DFT results

formula; symmetry; functional; shear modulus [GPa]; Young's modulus [GPa]
tetragonal La4Bi2Te; I-42d, no. 122; r²SCAN+rVV10; 28; 72